Simulation summary

[DFT (r2SCAN)] Al7Sb5As2 in R3m, -2% biaxial strain in the (0001) plane (remark: doubtful): mean electron effective mass = 0.35 m_e
[GLLB-SC] C6H6N2O4S in Cc, No. 9, shear strain of +0.75% between the [001] and [010] directions (remark: doubtful): mean electron effective mass = 8.15 m_e
[PBEsol+D3(BJ)] ZnInGaSe3Te in P1, No. 1, [100] axis strained by +2.4%, remaining dimensions unchanged: mean electron effective mass = 0.13 m_e
[MS2] ordered Y2Hf1.5Zr1.5O9 in Cm, No. 8, at p = 2.5 GPa (remark: doubtful): mean electron effective mass = 0.91 m_e
[mBJ] CuGaTi2O6 in R3, -3.6% biaxial strain in the (10-10) plane, other dimensions held (remark: doubtful): mean electron effective mass = 4.04 m_e
[DFT-PBEsol] gallium scandium oxide (GaScO3) in R3m, No. 160: mean electron effective mass = 0.28 m_e
[rev-vdW-DF2] Sn2PtS6 in P-3m1: mean electron effective mass = 0.42 m_e
[LDA+U] VNO2F6 in Cmmm (remark: doubtful: it relaxed to a cell whose proportions differ from the given one's by over 8%): mean electron effective mass = 7.67 m_e